Computed values

r2SCAN meta-GGA gives Ni2CoS3 [P3m1] a Ni 3d PDOS at E<sub>F</sub> (states/eV/Ni atom) of 0.72, a Co 3d PDOS at E<sub>F</sub> (states/eV/Co atom) of 0.20 and a S 3p PDOS at E<sub>F</sub> (states/eV/S atom) of 0.35.
r2SCAN meta-GGA predicts that orthorhombic Hg<sub>5</sub>Na [No. 65] has a Hg 5d PDOS at E<sub>F</sub> (states/eV/Hg atom) of 0.006.
r2SCAN meta-GGA predicts that hexagonal Au<sub>5</sub>Zn<sub>4</sub> [No. 193] has an Au 5d PDOS at E<sub>F</sub> (states/eV/Au atom) of 0.063 and a Zn 3d PDOS at E<sub>F</sub> (states/eV/Zn atom) of 0.005.
r2SCAN meta-GGA gives orthorhombic Cu<sub>3</sub>Ga<sub>4</sub>Zr<sub>2</sub> [No. 64] a Zr 4d PDOS at E<sub>F</sub> (states/eV/Zr atom) of 0.71, a Cu 3d PDOS at E<sub>F</sub> (states/eV/Cu atom) of 0.098, a Ga 4s PDOS at E<sub>F</sub> (states/eV/Ga atom) of 0.022 and a Ga 4p PDOS at E<sub>F</sub> (states/eV/Ga atom) of 0.22.
r2SCAN meta-GGA predicts that Y2RhSn4 [Amm2] has an Y 4d PDOS at E<sub>F</sub> (states/eV/Y atom) of 0.57, a Rh 4d PDOS at E<sub>F</sub> (states/eV/Rh atom) of 0.53, a Sn 5s PDOS at E<sub>F</sub> (states/eV/Sn atom) of 0.057 and a Sn 5p PDOS at E<sub>F</sub> (states/eV/Sn atom) of 0.31.
r2SCAN meta-GGA predicts that orthorhombic Ca<sub>2</sub>CuMg<sub>2</sub> [No. 72] has a Ca 3d PDOS at E<sub>F</sub> (states/eV/Ca atom) of 0.75 and a Cu 3d PDOS at E<sub>F</sub> (states/eV/Cu atom) of 0.079.
r2SCAN meta-GGA gives hexagonal Mn<sub>6</sub>Mo<sub>6</sub>P<sub>7</sub> [No. 174] a Mo 4d PDOS at E<sub>F</sub> (states/eV/Mo atom) of 0.63, a Mn 3d PDOS at E<sub>F</sub> (states/eV/Mn atom) of 0.40 and a P 3p PDOS at E<sub>F</sub> (states/eV/P atom) of 0.080.
r2SCAN meta-GGA gives rhombohedral C<sub>3</sub>In<sub>2</sub>Zr<sub>5</sub> [No. 166] a Zr 4d PDOS at E<sub>F</sub> (states/eV/Zr atom) of 0.37, an In 5s PDOS at E<sub>F</sub> (states/eV/In atom) of 0.033, an In 5p PDOS at E<sub>F</sub> (states/eV/In atom) of 0.15 and a C 2p PDOS at E<sub>F</sub> (states/eV/C atom) of 0.040.
r2SCAN meta-GGA predicts that tetragonal BiSb<sub>2</sub>Zr<sub>2</sub> [No. 127] has a Zr 4d PDOS at E<sub>F</sub> (states/eV/Zr atom) of 0.64, a Bi 6s PDOS at E<sub>F</sub> (states/eV/Bi atom) of 0.007, a Bi 6p PDOS at E<sub>F</sub> (states/eV/Bi atom) of 0.56, a Sb 5s PDOS at E<sub>F</sub> (states/eV/Sb atom) of 0.029 and a Sb 5p PDOS at E<sub>F</sub> (states/eV/Sb atom) of 0.18.
r2SCAN+rVV10 predicts that tetragonal AgBaSe<sub>4</sub>Te<sub>2</sub> [No. 121] has an Ag 4d PDOS at E<sub>F</sub> (states/eV/Ag atom) of 0.10, a Ba 5d PDOS at E<sub>F</sub> (states/eV/Ba atom) of 0.047, a Te 5s PDOS at E<sub>F</sub> (states/eV/Te atom) of 0.055, a Te 5p PDOS at E<sub>F</sub> (states/eV/Te atom) of 0.71 and a Se 4p PDOS at E<sub>F</sub> (states/eV/Se atom) of 0.36.
r2SCAN meta-GGA gives SrCaPd2Al4 [Amm2] a Sr 4d PDOS at E<sub>F</sub> (states/eV/Sr atom) of 0.45, a Ca 3d PDOS at E<sub>F</sub> (states/eV/Ca atom) of 0.35, a Pd 4d PDOS at E<sub>F</sub> (states/eV/Pd atom) of 0.13 and an Al 3p PDOS at E<sub>F</sub> (states/eV/Al atom) of 0.43.
r2SCAN+rVV10 gives CsAm2Cl8 [C2/m] an Am 6d PDOS at E<sub>F</sub> (states/eV/Am atom) of 0.017, an Am 5f PDOS at E<sub>F</sub> (states/eV/Am atom) of 2.14 and a Cl 3p PDOS at E<sub>F</sub> (states/eV/Cl atom) of 0.31.
r2SCAN meta-GGA gives orthorhombic IrLa<sub>2</sub>Rh [No. 38] a La 5d PDOS at E<sub>F</sub> (states/eV/La atom) of 0.21, a La 4f PDOS at E<sub>F</sub> (states/eV/La atom) of 0.023, a Rh 4d PDOS at E<sub>F</sub> (states/eV/Rh atom) of 0.15 and an Ir 5d PDOS at E<sub>F</sub> (states/eV/Ir atom) of 0.14.
r2SCAN meta-GGA predicts that tetragonal Ni<sub>2</sub>RuW [No. 123] has a W 5d PDOS at E<sub>F</sub> (states/eV/W atom) of 1.06, a Ni 3d PDOS at E<sub>F</sub> (states/eV/Ni atom) of 0.52 and a Ru 4d PDOS at E<sub>F</sub> (states/eV/Ru atom) of 0.25.
r2SCAN meta-GGA gives VCrMnGa [F-43m] a V 3d PDOS at E<sub>F</sub> (states/eV/V atom) of 0.12, a Cr 3d PDOS at E<sub>F</sub> (states/eV/Cr atom) of 0.20, a Mn 3d PDOS at E<sub>F</sub> (states/eV/Mn atom) of 0.21, a Ga 4s PDOS at E<sub>F</sub> (states/eV/Ga atom) of 0.007 and a Ga 4p PDOS at E<sub>F</sub> (states/eV/Ga atom) of 0.021.
r2SCAN meta-GGA gives tetragonal Co<sub>4</sub>P<sub>2</sub>Sc [No. 136] a Sc 3d PDOS at E<sub>F</sub> (states/eV/Sc atom) of 0.31, a Co 3d PDOS at E<sub>F</sub> (states/eV/Co atom) of 0.55 and a P 3p PDOS at E<sub>F</sub> (states/eV/P atom) of 0.17.
r2SCAN meta-GGA gives Rh7Sn [Fm-3m] a Rh 4d PDOS at E<sub>F</sub> (states/eV/Rh atom) of 0.96, a Sn 5s PDOS at E<sub>F</sub> (states/eV/Sn atom) of 0.13 and a Sn 5p PDOS at E<sub>F</sub> (states/eV/Sn atom) of 0.092.
r2SCAN meta-GGA predicts that SrLaMg2 [Fm-3m] has a Sr 4d PDOS at E<sub>F</sub> (states/eV/Sr atom) of 0.75, a La 5d PDOS at E<sub>F</sub> (states/eV/La atom) of 1.64 and a La 4f PDOS at E<sub>F</sub> (states/eV/La atom) of 0.15.
r2SCAN meta-GGA predicts that orthorhombic LaN<sub>2</sub>Ta [No. 62] has a La 5d PDOS at E<sub>F</sub> (states/eV/La atom) of 0.24, a La 4f PDOS at E<sub>F</sub> (states/eV/La atom) of 0.087, a Ta 5d PDOS at E<sub>F</sub> (states/eV/Ta atom) of 0.56 and a N 2p PDOS at E<sub>F</sub> (states/eV/N atom) of 0.093.
r2SCAN meta-GGA predicts that tetragonal AlAuLa<sub>2</sub> [No. 123] has a La 5d PDOS at E<sub>F</sub> (states/eV/La atom) of 0.98, a La 4f PDOS at E<sub>F</sub> (states/eV/La atom) of 0.10, an Au 5d PDOS at E<sub>F</sub> (states/eV/Au atom) of 0.12 and an Al 3p PDOS at E<sub>F</sub> (states/eV/Al atom) of 0.51.
r2SCAN meta-GGA gives cubic HgIrTi<sub>6</sub> [No. 200] a Ti 3d PDOS at E<sub>F</sub> (states/eV/Ti atom) of 0.84, an Ir 5d PDOS at E<sub>F</sub> (states/eV/Ir atom) of 0.25 and a Hg 5d PDOS at E<sub>F</sub> (states/eV/Hg atom) of 0.042.
r2SCAN meta-GGA gives tetragonal AsTiZr [No. 139] a Zr 4d PDOS at E<sub>F</sub> (states/eV/Zr atom) of 0.40, a Ti 3d PDOS at E<sub>F</sub> (states/eV/Ti atom) of 0.87, an As 4s PDOS at E<sub>F</sub> (states/eV/As atom) of 0.004 and an As 4p PDOS at E<sub>F</sub> (states/eV/As atom) of 0.043.
r2SCAN meta-GGA predicts that orthorhombic CuGe<sub>3</sub>La<sub>2</sub> [No. 25] has a La 5d PDOS at E<sub>F</sub> (states/eV/La atom) of 0.78, a La 4f PDOS at E<sub>F</sub> (states/eV/La atom) of 0.085, a Cu 3d PDOS at E<sub>F</sub> (states/eV/Cu atom) of 0.087, a Ge 4s PDOS at E<sub>F</sub> (states/eV/Ge atom) of 0.045 and a Ge 4p PDOS at E<sub>F</sub> (states/eV/Ge atom) of 0.19.
r2SCAN meta-GGA predicts that orthorhombic Fe<sub>3</sub>Ge<sub>4</sub>Y<sub>2</sub> [No. 64] has an Y 4d PDOS at E<sub>F</sub> (states/eV/Y atom) of 0.39, a Fe 3d PDOS at E<sub>F</sub> (states/eV/Fe atom) of 0.80, a Ge 4s PDOS at E<sub>F</sub> (states/eV/Ge atom) of 0.018 and a Ge 4p PDOS at E<sub>F</sub> (states/eV/Ge atom) of 0.18.